Computed values

| crystal | symmetry | case | method | remark | e²qQ/h (⁹¹Zr) [MHz] | ∫(ρ↑ − ρ↓) dV over the atom's Voronoi cell [electrons] |
|---|---|---|---|---|---|---|
| monoclinic ZrO2 | P21/c | C on O's site next to a vacancy of O, charge +1, spin 1/2, on the O site with 4 Zr at a mean 2.21 Å and the O site with 3 Zr at a mean 2.09 Å, about C1 symmetry, nucleus: Zr with 5 O at 2.05 to 2.18 Å and 1 C at 2.18 Å, 2.18 Å from the atom with the most spin | PBEsol on HSE06 geometries | this charge is never the stable one | -40.8 | 0.029 |